Computed values

[PBE] Rb2Cd8AsP5 [P2/m]: formation energy referenced to the R-3m phases of RbCd4As3 and RbCd4P3 = -3.028 meV atom⁻¹